DFT results

Q: What does HISS give for Ge on Hf's site near the interface of monoclinic HfO2(001) on amorphous SiO2 (0.5 Å into monoclinic HfO2 from interface 2, site bonded to 7 O) (remark: one site in one model; the same calculation in HSE06 missed its lab check)?
A: The transition level above valence band of monoclinic HfO2 (0/-2) is 4.88 eV.

Q: What does LAK on r2SCAN geometries give for InAlP2 (P-4m2) with 1.56% of the P sites occupied by Te (3.4×10²⁰ cm⁻³) (long-range-ordered alloy, regularly spaced neutral dopants, constrained to the pristine r2SCAN cell, no SO coupling) (remark: the same calculation in HSE06 missed its lab check; the sampled k-points may miss some valleys)?
A: The Fermi level above the valence band edge is 2.466 eV, the optical effective mass of the electrons is 0.458 m_e and the unscreened plasma energy is 1.01 eV.